First-principles data

| compound | space group | theory | result |
|---|---|---|---|
| La2FeCo2 | #71 | DFT-r2SCAN | Co 3d orbital occupancy per atom 7.9; occupied Co 3d band center relative to the Fermi level -1.82 eV |
| C5H4O4N2 | P21 | r2SCAN+rVV10 | N 2p orbital occupancy per atom 2.5; VBM-referenced center of mass of the occupied N 2p partial DOS -6.03 eV |
| CeAgMnF6 | P-31c | r2SCAN+U | Mn 3d orbital occupancy per atom 5.1; VBM-referenced center of mass of the occupied Mn 3d partial DOS -3.09 eV; F 2p orbital occupancy per atom 5.6; VBM-referenced center of mass of the occupied F 2p partial DOS -5.44 eV |
| Zr2Rh5Ir | #55 | DFT-r2SCAN | Zr 4d orbital occupancy per atom 2.9; occupied Zr 4d band center relative to the Fermi level -2.94 eV; Rh 4d orbital occupancy per atom 8.2; occupied Rh 4d band center relative to the Fermi level -2.62 eV; Ir 5d orbital occupancy per atom 7.9; occupied Ir 5d band center relative to the Fermi level -2.92 eV |
| ScZrNiSi2 | #12 | DFT-r2SCAN | Sc 3d orbital occupancy per atom 1.9; occupied Sc 3d band center relative to the Fermi level -2.19 eV; Zr 4d orbital occupancy per atom 3.2; occupied Zr 4d band center relative to the Fermi level -1.89 eV; Ni 3d orbital occupancy per atom 8.9; occupied Ni 3d band center relative to the Fermi level -2.35 eV |
| MgPd6In | #107 | DFT-r2SCAN | Pd 4d orbital occupancy per atom 9.4; occupied Pd 4d band center relative to the Fermi level -2.47 eV; In 5s orbital occupancy per atom 1.1; occupied In 5s band center relative to the Fermi level -6.07 eV; In 5p orbital occupancy per atom 1.9; occupied In 5p band center relative to the Fermi level -3.62 eV |
| Mg3Pd5 | Pbam | DFT-r2SCAN | Pd 4d orbital occupancy per atom 9.6; occupied Pd 4d band center relative to the Fermi level -2.68 eV |
| C15H13KN2OS2 | #2 | r2SCAN+rVV10 | N 2p orbital occupancy per atom 3.4; VBM-referenced center of mass of the occupied N 2p partial DOS -3.99 eV; H 1s orbital occupancy per atom 0.7; VBM-referenced center of mass of the occupied H 1s partial DOS -6.25 eV; S 3p orbital occupancy per atom 4.4; VBM-referenced center of mass of the occupied S 3p partial DOS -1.62 eV |
| Sr5BiNi2O10 | I4/mmm | r2SCAN+U | Bi 6s orbital occupancy per atom 1.7; occupied Bi 6s band center relative to the Fermi level -9.60 eV; Bi 6p orbital occupancy per atom 1.5; occupied Bi 6p band center relative to the Fermi level -3.57 eV; Ni 3d orbital occupancy per atom 8.0; occupied Ni 3d band center relative to the Fermi level -3.69 eV |
| La6SiP2Se3 | C2/m | r2SCAN+rVV10 | La 5d orbital occupancy per atom 2.0; La 4f orbital occupancy per atom 0.2; occupied La 4f band center relative to the Fermi level -2.22 eV; Si 3p orbital occupancy per atom 3.0; occupied Si 3p band center relative to the Fermi level -1.26 eV; P 3p orbital occupancy per atom 3.8 |
| Pd5AuZn6 | #65 | DFT-r2SCAN | Pd 4d orbital occupancy per atom 9.6; occupied Pd 4d band center relative to the Fermi level -3.38 eV; Au 5d orbital occupancy per atom 9.8; occupied Au 5d band center relative to the Fermi level -5.41 eV; Zn 3d orbital occupancy per atom 10; occupied Zn 3d band center relative to the Fermi level -7.64 eV |
| Pd2Cu3Ag2 | #12 | DFT-r2SCAN | Pd 4d orbital occupancy per atom 9.5; occupied Pd 4d band center relative to the Fermi level -2.60 eV; Cu 3d orbital occupancy per atom 9.8; occupied Cu 3d band center relative to the Fermi level -2.45 eV; Ag 4d orbital occupancy per atom 9.8; occupied Ag 4d band center relative to the Fermi level -4.81 eV |
| Mg3Pd4Zn4 | #139 | DFT-r2SCAN | Pd 4d orbital occupancy per atom 9.6; occupied Pd 4d band center relative to the Fermi level -3.23 eV; Zn 3d orbital occupancy per atom 10; occupied Zn 3d band center relative to the Fermi level -7.51 eV |
| Ca3Pt2In | #71 | DFT-r2SCAN | Pt 5d orbital occupancy per atom 9.4; occupied Pt 5d band center relative to the Fermi level -2.85 eV; In 5s orbital occupancy per atom 1.6; occupied In 5s band center relative to the Fermi level -5.53 eV; In 5p orbital occupancy per atom 2.6; occupied In 5p band center relative to the Fermi level -2.42 eV |
| Zr2Ni3Zn9 | #15 | DFT-r2SCAN | Zr 4d orbital occupancy per atom 3.7; occupied Zr 4d band center relative to the Fermi level -2.01 eV; Ni 3d orbital occupancy per atom 9.0; occupied Ni 3d band center relative to the Fermi level -1.74 eV; Zn 3d orbital occupancy per atom 10; occupied Zn 3d band center relative to the Fermi level -7.36 eV |
| C11H10N2O4 | #2 | r2SCAN+rVV10 | C 2p orbital occupancy per atom 2.6; VBM-referenced center of mass of the occupied C 2p partial DOS -5.08 eV; H 1s orbital occupancy per atom 0.6; VBM-referenced center of mass of the occupied H 1s partial DOS -6.63 eV; O 2p orbital occupancy per atom 4.6; VBM-referenced center of mass of the occupied O 2p partial DOS -3.85 eV |